C6H6 adsorbed on Ru(10-11) was studied in rev-vdW-DF2, where its closest C(ads)–Ru(surf) contact equals 2.16 Å and its maximum C-C bond length within the adsorbate equals 1.47 Å.